Computed values

monoclinic ordered AlAs0.6Sb0.4 [#8], (010) slab, 6.2 Å film | MS0 | calculated min. direct gap 0.587 eV
cubic MgRuNiGa [#216], neutral Ni_Ga defect, 32-atom cell, from the pure elements | DFT-r2SCAN (remark: doubtful) | formation energy E_f 1.9 eV
TiNiCo6 [Fm-3m] | MACE-MPA-0 (machine-learned potential) | polycrystalline transverse sound velocity 3.143 km s⁻¹ | Debye characteristic temperature from elastic data 466.1 K
hexagonal Hf2GeN [#194], (11-20) slab, 4.8 Å film | DFT-PBEsol | surface energy σ 1.9 J/m²
tetragonal CaBi [#123], (110) slab, 13.1 Å film | DFT-r2SCAN | work function Φ 3.6 eV
NiF3 [R-3] | MACE-MPA-0+D3(BJ) (machine-learned potential) | mean atomic volume 12 A^3/atom
rhombohedral La2FeSnO6 [#148], Zr_La defect, 1 in 6 | DFT-HSE06 (remark: not the ground state; doubtful) | calculated largest energy gap near the Fermi level 1.821 eV
monoclinic ordered Hf0.2Zr0.8C [#12] | DFT-PBEsol | DOS near EF (about ±0.4 eV) 0.160 states/eV per atom